Relaxed structures from a DFT study of interstitial Zn at the Frank partial of vacancy type in Si (Fd-3m)

They can include metastable forms and reference structures, such as a clean host or a free molecule. Learned potentials proposed many of the starting structures, and made any amorphous part.

The defect in the dipole's cell (Si616Zn, charge +2), relaxed in r2SCAN:
617
Lattice="21.269 -20.057 -2.2998 19.0102 20.057 1.6686 0 0 15.3992" pbc="T T T"
Si 31.867 -7.077 -0.562
Si 34.044 -6.077 -0.595
Si 34.065 -3.685 -0.626
Si 29.567 -3.349 -0.634
Si 36.29 -2.797 -0.625
Si 29.715 -10.609 -0.45
Si 22.995 -13.392 -0.362
Si 23.02 -11.043 -0.366
Si 25.248 -10.183 -0.397
Si 25.271 -7.831 -0.398
Si 20.74 -7.291 -0.359
Si 27.462 -6.86 -0.439
Si 20.73 -4.982 -0.354
Si 27.464 -4.501 -0.425
Si 22.935 -4.208 -0.364
Si 18.601 -1.132 -0.368
Si 18.444 -17.279 -0.335
Si 20.716 -16.525 -0.346
Si 20.739 -14.176 -0.34
Si 16.206 -13.293 -0.299
Si 16.203 -10.931 -0.292
Si 18.49 -10.33 -0.328
Si 18.498 -8.01 -0.337
Si 14.021 -6.866 -0.292
Si 14.036 -4.533 -0.329
Si 16.343 -4.164 -0.345
Si 22.76 -1.923 -0.294
Si 11.761 -9.69 -0.189
Si 11.73 -7.304 -0.161
Si 24.879 -1.108 -0.217
Si 24.881 1.166 -0.15
Zn 29.759 1.669 -0.206
Si 7.353 -6.037 -0.081
Si 7.39 -3.623 -0.042
Si 9.661 -2.877 -0.047
Si 2.822 -0.38 0.042
Si 27.206 1.381 0.041
Si 7.313 0.441 0.13
Si 9.549 -0.344 0.242
Si 30.792 -0.161 1.008
Si 33.078 -0.51 1.179
Si 30.737 -3.94 1.331
Si 32.94 -2.94 1.31
Si 13.184 -1.359 1.274
Si 39.709 -0.381 1.302
Si 37.463 0.394 1.279
Si 30.724 -6.364 1.372
Si 15.462 -1.134 1.431
Si 30.634 3.376 1.412
Si 32.956 3.715 1.368
Si 32.932 6.139 1.419
Si 26.369 -13.265 1.536
Si 26.393 -10.891 1.524
Si 28.577 -9.901 1.484
Si 28.61 -7.517 1.479
Si 24.12 -7.148 1.536
Si 26.307 -3.885 1.53
Si 15.44 1.13 1.528
Si 28.529 7.437 1.527
Si 28.508 9.81 1.536
Si 21.863 -17.288 1.577
Si 24.121 -16.49 1.569
Si 17.32 -14.118 1.619
Si 24.14 -14.13 1.561
Si 19.598 -13.421 1.59
Si 19.622 -11.082 1.593
Si 21.876 -10.318 1.564
Si 15.114 -10.077 1.644
Si 21.892 -7.986 1.562
Si 15.108 -7.733 1.628
Si 17.4 -7.234 1.592
Si 17.419 -4.936 1.58
Si 24.115 -4.819 1.552
Si 19.64 -4.221 1.575
Si 12.967 -3.645 1.595
Si 19.613 -1.915 1.565
Si 21.758 -1.145 1.629
Si 17.549 1.952 1.602
Si 26.252 6.937 1.618
Si 24.076 10.992 1.619
Si 24.091 13.353 1.626
Si 12.837 -10.613 1.721
Si 26.074 -1.592 1.711
Si 21.738 1.156 1.662
Si 17.361 4.229 1.678
Si 23.94 4.206 1.665
Si 12.777 4.417 1.738
Si 26.24 4.602 1.668
Si 19.559 5.01 1.669
Si 19.546 7.316 1.676
Si 14.993 7.802 1.712
Si 21.783 8.047 1.657
Si 15.026 10.16 1.712
Si 21.797 10.365 1.65
Si 17.251 11.04 1.684
Si 17.283 13.392 1.68
Si 19.536 14.187 1.661
Si 19.566 16.537 1.667
Si 21.838 17.294 1.66
Si 8.407 -6.967 1.833
Si 10.656 -6.354 1.79
Si 10.662 -3.937 1.837
Si 23.891 1.931 1.769
Si 12.804 6.793 1.751
Si 10.568 10.578 1.764
Si 3.977 -3.547 1.911
Si 6.246 -2.795 1.9
Si 3.995 2.8 1.943
Si 10.694 3.144 1.931
Si 6.231 3.658 1.934
Si 6.24 6.05 1.908
Si 8.42 7.046 1.875
Si 6.197 -0.384 2.03
Si 27.699 0.1 2.035
Si 3.959 0.409 1.979
Si 10.569 0.682 2.224
Si 29.704 -0.771 2.967
Si 12.611 -0.112 3.142
Si 29.565 -3.221 3.25
Si 36.288 -2.797 3.227
Si 36.328 -0.4 3.192
Si 34.093 0.401 3.153
Si 31.867 -7.078 3.298
Si 34.044 -6.075 3.265
Si 34.064 -3.684 3.251
Si 34.035 2.82 3.288
Si 36.306 3.572 3.263
Si 29.715 -10.61 3.403
Si 27.47 -6.828 3.415
Si 27.488 -4.459 3.435
Si 16.459 -1.895 3.375
Si 14.232 1.586 3.447
Si 29.595 4.097 3.42
Si 29.612 6.499 3.428
Si 31.874 7.056 3.37
Si 18.44 -17.277 3.515
Si 20.713 -16.523 3.504
Si 20.74 -14.174 3.511
Si 22.996 -13.387 3.489
Si 23.023 -11.037 3.484
Si 18.481 -10.337 3.522
Si 25.252 -10.172 3.454
Si 18.496 -8.018 3.514
Si 25.279 -7.816 3.454
Si 20.736 -7.297 3.492
Si 20.727 -4.99 3.496
Si 14.036 -4.536 3.521
Si 16.343 -4.164 3.504
Si 22.928 -4.217 3.488
Si 18.602 -1.132 3.48
Si 18.569 1.167 3.522
Si 25.166 10.135 3.538
Si 27.433 10.71 3.481
Si 16.187 -13.314 3.552
Si 16.199 -10.951 3.559
Si 14.018 -6.869 3.559
Si 22.759 -1.936 3.556
Si 24.868 -1.113 3.629
Si 20.717 1.941 3.583
Si 27.306 3.693 3.584
Si 13.978 3.869 3.638
Si 20.653 4.246 3.59
Si 16.166 4.82 3.613
Si 22.866 4.973 3.593
Si 16.161 7.146 3.63
Si 22.884 7.271 3.579
Si 25.169 7.791 3.554
Si 18.385 7.996 3.606
Si 18.403 10.328 3.605
Si 13.884 10.875 3.643
Si 20.654 11.102 3.581
Si 13.915 13.251 3.633
Si 20.682 13.441 3.582
Si 16.138 14.131 3.608
Si 22.957 14.148 3.56
Si 16.162 16.495 3.601
Si 18.417 17.299 3.595
Si 11.757 -9.695 3.665
Si 11.728 -7.309 3.691
Si 24.861 1.156 3.724
Si 11.668 7.484 3.689
Si 11.706 9.872 3.685
Si 7.353 -6.035 3.773
Si 7.39 -3.622 3.81
Si 9.661 -2.877 3.804
Si 9.55 3.889 3.849
Si 9.561 6.318 3.799
Si 2.821 -0.379 3.892
Si 0.574 0.393 3.868
Si 27.141 1.391 3.89
Si 7.367 2.876 3.862
Si 7.314 0.442 3.98
Si 9.55 -0.343 4.092
Si 30.75 0.351 4.909
Si 32.976 -0.441 5.043
Si 13.184 -1.36 5.123
Si 37.461 0.395 5.13
Si 30.722 -6.343 5.22
Si 30.738 -3.915 5.177
Si 32.913 -2.882 5.155
Si 39.707 -0.38 5.153
Si 30.626 2.913 5.227
Si 32.89 3.664 5.224
Si 28.577 -9.893 5.333
Si 28.613 -7.505 5.328
Si 15.462 -1.135 5.279
Si 32.923 6.086 5.267
Si 21.86 -17.287 5.427
Si 24.119 -16.489 5.419
Si 24.14 -14.127 5.411
Si 19.596 -13.421 5.44
Si 26.369 -13.261 5.386
Si 19.621 -11.083 5.441
Si 26.395 -10.886 5.374
Si 21.875 -10.317 5.414
Si 21.893 -7.985 5.412
Si 17.395 -7.239 5.441
Si 24.12 -7.144 5.387
Si 17.416 -4.941 5.43
Si 24.116 -4.816 5.403
Si 19.635 -4.226 5.424
Si 26.304 -3.869 5.381
Si 12.966 -3.646 5.444
Si 19.61 -1.92 5.413
Si 15.449 1.129 5.372
Si 17.559 1.95 5.445
Si 28.538 7.403 5.373
Si 28.514 9.783 5.386
Si 17.318 -14.122 5.467
Si 15.108 -10.088 5.491
Si 15.105 -7.743 5.476
Si 21.753 -1.149 5.475
Si 21.71 1.152 5.525
Si 17.362 4.227 5.527
Si 23.943 4.192 5.515
Si 26.243 4.581 5.511
Si 19.56 5.007 5.52
Si 26.258 6.918 5.472
Si 19.548 7.314 5.525
Si 21.784 8.045 5.509
Si 21.797 10.364 5.501
Si 17.251 11.041 5.535
Si 24.076 10.99 5.471
Si 17.282 13.393 5.531
Si 24.092 13.351 5.477
Si 19.535 14.188 5.511
Si 19.565 16.538 5.518
Si 21.837 17.295 5.51
Si 12.834 -10.636 5.566
Si 10.655 -6.356 5.64
Si 26.074 -1.578 5.558
Si 23.851 1.92 5.625
Si 12.777 4.417 5.588
Si 12.803 6.794 5.602
Si 14.992 7.802 5.562
Si 15.025 10.161 5.564
Si 10.568 10.579 5.618
Si 8.409 -6.978 5.681
Si 10.662 -3.939 5.686
Si 6.245 -2.791 5.749
Si 8.42 7.046 5.727
Si 3.976 -3.546 5.76
Si 3.957 0.41 5.829
Si 3.994 2.801 5.794
Si 10.695 3.145 5.781
Si 6.231 3.658 5.784
Si 6.24 6.05 5.759
Si 6.195 -0.382 5.879
Si 27.69 0.126 5.871
Si 10.572 0.682 6.074
Si 29.726 -0.677 6.781
Si 36.322 -0.398 7.041
Si 12.615 -0.11 6.99
Si 34.088 0.403 6.991
Si 31.865 -7.067 7.142
Si 34.039 -6.058 7.109
Si 34.051 -3.661 7.085
Si 29.588 -3.15 7.083
Si 36.283 -2.792 7.075
Si 34.032 2.818 7.128
Si 36.301 3.571 7.114
Si 16.456 -1.898 7.224
Si 29.618 3.979 7.201
Si 29.623 6.406 7.247
Si 31.866 7.031 7.206
Si 22.997 -13.385 7.338
Si 23.026 -11.034 7.333
Si 29.716 -10.607 7.251
Si 25.255 -10.165 7.303
Si 25.287 -7.806 7.303
Si 20.732 -7.3 7.341
Si 27.478 -6.804 7.262
Si 20.723 -4.994 7.345
Si 27.508 -4.426 7.276
Si 22.923 -4.22 7.336
Si 18.598 -1.135 7.328
Si 14.24 1.585 7.293
Si 27.437 10.694 7.325
Si 18.436 -17.277 7.365
Si 20.711 -16.523 7.355
Si 20.74 -14.173 7.36
Si 16.184 -13.318 7.4
Si 16.196 -10.955 7.407
Si 18.479 -10.34 7.371
Si 18.493 -8.022 7.362
Si 14.016 -6.874 7.406
Si 14.034 -4.54 7.369
Si 16.34 -4.166 7.353
Si 22.751 -1.941 7.404
Si 18.554 1.165 7.379
Si 20.696 1.937 7.441
Si 27.317 3.675 7.429
Si 20.652 4.243 7.441
Si 22.867 4.965 7.439
Si 22.885 7.264 7.43
Si 25.171 7.78 7.402
Si 25.168 10.126 7.387
Si 20.653 11.103 7.43
Si 20.681 13.441 7.432
Si 22.956 14.148 7.409
Si 18.416 17.3 7.445
Si 11.756 -9.705 7.507
Si 11.726 -7.317 7.537
Si 24.859 -1.119 7.474
Si 13.979 3.867 7.486
Si 16.166 4.818 7.462
Si 16.161 7.144 7.479
Si 11.668 7.483 7.54
Si 18.385 7.996 7.454
Si 11.706 9.871 7.537
Si 18.403 10.328 7.454
Si 13.884 10.874 7.496
Si 13.915 13.249 7.488
Si 16.138 14.132 7.459
Si 16.161 16.496 7.453
Si 7.352 -6.032 7.614
Si 24.84 1.147 7.571
Si 9.562 6.317 7.65
Si 7.39 -3.62 7.656
Si 9.661 -2.876 7.652
Si 2.82 -0.379 7.742
Si 0.572 0.394 7.718
Si 27.115 1.383 7.735
Si 7.367 2.876 7.712
Si 9.55 3.889 7.699
Si 7.314 0.442 7.829
Si 9.55 -0.344 7.94
Si 30.744 0.361 8.765
Si 32.972 -0.435 8.887
Si 30.737 -3.899 9.011
Si 32.914 -2.873 9.006
Si 13.185 -1.359 8.972
Si 39.703 -0.38 9.003
Si 37.456 0.395 8.979
Si 30.72 -6.334 9.065
Si 15.463 -1.135 9.129
Si 30.621 2.905 9.084
Si 32.886 3.659 9.07
Si 32.92 6.08 9.111
Si 26.37 -13.26 9.235
Si 26.396 -10.885 9.222
Si 28.577 -9.891 9.18
Si 28.614 -7.502 9.172
Si 24.12 -7.145 9.234
Si 24.116 -4.819 9.249
Si 26.306 -3.873 9.223
Si 15.443 1.13 9.227
Si 28.548 7.36 9.194
Si 28.519 9.753 9.223
Si 21.863 -17.287 9.275
Si 24.121 -16.489 9.268
Si 17.317 -14.121 9.316
Si 24.141 -14.127 9.259
Si 19.595 -13.422 9.29
Si 19.621 -11.083 9.289
Si 21.875 -10.318 9.262
Si 15.106 -10.088 9.338
Si 21.892 -7.986 9.26
Si 15.103 -7.744 9.324
Si 17.393 -7.24 9.289
Si 17.413 -4.942 9.278
Si 19.631 -4.227 9.272
Si 12.966 -3.645 9.291
Si 19.605 -1.922 9.263
Si 21.747 -1.151 9.323
Si 17.552 1.95 9.302
Si 26.262 6.906 9.319
Si 21.797 10.364 9.349
Si 24.075 10.989 9.316
Si 24.092 13.351 9.324
Si 12.832 -10.635 9.413
Si 26.06 -1.588 9.405
Si 21.704 1.149 9.377
Si 17.361 4.227 9.377
Si 23.945 4.185 9.362
Si 12.778 4.413 9.436
Si 26.248 4.569 9.351
Si 19.558 5.008 9.368
Si 12.806 6.789 9.45
Si 19.546 7.314 9.374
Si 14.994 7.8 9.412
Si 21.781 8.046 9.354
Si 15.027 10.158 9.414
Si 17.251 11.04 9.384
Si 17.283 13.392 9.38
Si 19.536 14.188 9.361
Si 19.565 16.538 9.367
Si 21.837 17.295 9.36
Si 8.407 -6.97 9.519
Si 10.655 -6.355 9.484
Si 10.662 -3.938 9.534
Si 23.846 1.914 9.475
Si 10.567 10.585 9.466
Si 3.977 -3.547 9.609
Si 6.246 -2.793 9.598
Si 3.995 2.802 9.643
Si 10.696 3.142 9.63
Si 6.231 3.659 9.633
Si 6.24 6.051 9.608
Si 8.42 7.048 9.575
Si 6.197 -0.383 9.728
Si 27.676 0.112 9.708
Si 3.959 0.41 9.678
Si 10.569 0.68 9.923
Si 29.711 -0.702 10.607
Si 12.611 -0.114 10.841
Si 34.082 0.402 10.838
Si 34.055 -3.664 10.929
Si 29.582 -3.176 10.933
Si 36.285 -2.794 10.925
Si 36.32 -0.399 10.892
Si 31.873 -7.083 10.975
Si 34.041 -6.062 10.957
Si 34.023 2.818 10.977
Si 36.296 3.571 10.967
Si 29.716 -10.611 11.096
Si 27.476 -6.816 11.109
Si 27.501 -4.44 11.121
Si 16.457 -1.895 11.075
Si 14.232 1.584 11.146
Si 29.602 3.977 11.054
Si 29.622 6.408 11.098
Si 31.865 7.031 11.05
Si 27.433 10.706 11.149
Si 18.443 -17.277 11.21
Si 20.716 -16.523 11.203
Si 20.741 -14.173 11.208
Si 22.997 -13.386 11.188
Si 16.186 -13.315 11.25
Si 23.025 -11.035 11.182
Si 18.48 -10.34 11.219
Si 25.254 -10.168 11.152
Si 18.492 -8.021 11.21
Si 25.283 -7.81 11.151
Si 20.732 -7.301 11.189
Si 20.72 -4.995 11.193
Si 14.035 -4.534 11.218
Si 16.342 -4.164 11.203
Si 22.921 -4.224 11.182
Si 18.6 -1.133 11.18
Si 18.556 1.166 11.233
Si 25.168 7.785 11.24
Si 25.167 10.13 11.232
Si 16.196 -10.951 11.255
Si 14.019 -6.868 11.253
Si 22.74 -1.945 11.253
Si 24.849 -1.128 11.322
Si 20.699 1.94 11.295
Si 27.307 3.66 11.28
Si 13.978 3.867 11.338
Si 20.651 4.245 11.289
Si 16.166 4.817 11.312
Si 22.865 4.97 11.28
Si 16.161 7.143 11.329
Si 22.883 7.268 11.275
Si 18.385 7.996 11.304
Si 18.403 10.328 11.304
Si 13.884 10.877 11.342
Si 20.654 11.103 11.279
Si 13.913 13.255 11.329
Si 20.682 13.441 11.281
Si 16.137 14.133 11.307
Si 22.957 14.148 11.257
Si 16.159 16.497 11.299
Si 18.415 17.3 11.294
Si 11.758 -9.692 11.351
Si 11.728 -7.306 11.385
Si 24.84 1.138 11.419
Si 11.67 7.48 11.386
Si 11.709 9.866 11.378
Si 7.354 -6.037 11.464
Si 7.39 -3.623 11.506
Si 9.661 -2.877 11.501
Si 9.55 3.888 11.548
Si 9.562 6.315 11.497
Si 2.822 -0.38 11.59
Si 0.576 0.394 11.565
Si 27.12 1.361 11.586
Si 7.367 2.875 11.561
Si 7.314 0.441 11.679
Si 9.549 -0.344 11.791
Si 30.731 0.267 12.615
Si 32.987 -0.448 12.74
Si 30.754 -3.957 12.835
Si 13.184 -1.36 12.823
Si 37.466 0.395 12.822
Si 30.731 -6.375 12.9
Si 32.918 -2.894 12.857
Si 39.711 -0.381 12.85
Si 32.895 3.666 12.933
Si 28.577 -9.901 13.027
Si 28.612 -7.517 13.018
Si 15.462 -1.135 12.98
Si 30.613 2.953 12.973
Si 32.918 6.092 12.959
Si 28.526 7.433 13.002
Si 21.863 -17.288 13.125
Si 24.121 -16.491 13.117
Si 24.14 -14.129 13.109
Si 19.599 -13.421 13.139
Si 26.37 -13.264 13.084
Si 19.62 -11.082 13.139
Si 26.394 -10.891 13.071
Si 21.875 -10.32 13.112
Si 21.889 -7.989 13.109
Si 17.401 -7.232 13.139
Si 24.116 -7.153 13.084
Si 17.419 -4.935 13.129
Si 24.106 -4.827 13.097
Si 19.639 -4.222 13.123
Si 26.298 -3.9 13.07
Si 12.966 -3.646 13.142
Si 19.609 -1.916 13.115
Si 15.44 1.129 13.077
Si 28.509 9.805 13.056
Si 17.32 -14.117 13.165
Si 15.12 -10.07 13.188
Si 15.109 -7.727 13.174
Si 21.753 -1.146 13.175
Si 21.711 1.154 13.232
Si 17.549 1.95 13.152
Si 17.361 4.228 13.228
Si 23.939 4.202 13.208
Si 26.239 4.589 13.185
Si 19.559 5.009 13.218
Si 26.254 6.928 13.163
Si 19.547 7.315 13.224
Si 21.782 8.046 13.203
Si 21.797 10.365 13.198
Si 17.251 11.04 13.233
Si 24.076 10.991 13.164
Si 17.283 13.393 13.229
Si 24.092 13.352 13.174
Si 19.536 14.188 13.21
Si 19.565 16.537 13.216
Si 21.837 17.295 13.209
Si 12.843 -10.601 13.261
Si 10.656 -6.354 13.337
Si 26.039 -1.617 13.251
Si 23.857 1.929 13.318
Si 12.777 4.416 13.287
Si 12.804 6.792 13.3
Si 14.993 7.801 13.261
Si 15.026 10.159 13.26
Si 10.57 10.575 13.307
Si 8.408 -6.971 13.375
Si 10.662 -3.937 13.385
Si 6.246 -2.795 13.448
Si 8.42 7.045 13.423
Si 3.977 -3.547 13.459
Si 3.959 0.409 13.528
Si 3.996 2.801 13.492
Si 10.694 3.143 13.48
Si 6.232 3.658 13.482
Si 6.241 6.05 13.456
Si 6.197 -0.384 13.578
Si 27.682 0.061 13.559
Si 10.569 0.681 13.773
Si 29.695 -0.947 14.378
Si 36.338 -0.4 14.735
Si 12.611 -0.113 14.691
Si 34.105 0.401 14.677
Si 34.044 2.823 14.823
Si 36.314 3.573 14.814
Si 16.457 -1.895 14.926
Si 29.575 4.249 14.884
Si 29.599 6.627 14.936
Si 31.886 7.07 14.897
Si 14.232 1.585 14.997
Si 27.435 10.703 15.012
Si 18.554 1.167 15.082
Si 20.698 1.942 15.144
Si 27.297 3.737 15.132
Si 20.652 4.248 15.14
Si 22.867 4.974 15.135
Si 22.882 7.272 15.127
Si 25.167 7.793 15.094
Si 25.165 10.137 15.083
Si 20.654 11.103 15.129
Si 20.682 13.441 15.131
Si 22.957 14.148 15.107
Si 16.162 16.495 15.148
Si 18.418 17.299 15.144
Si 13.977 3.868 15.187
Si 16.165 4.82 15.162
Si 16.161 7.146 15.178
Si 11.668 7.483 15.237
Si 18.385 7.997 15.154
Si 11.706 9.871 15.231
Si 18.403 10.329 15.154
Si 13.885 10.873 15.19
Si 13.916 13.248 15.175
Si 16.139 14.131 15.157
Si 9.561 6.317 15.348
Si 0.575 0.393 15.416
Si 7.367 2.875 15.411
Si 9.55 3.889 15.398
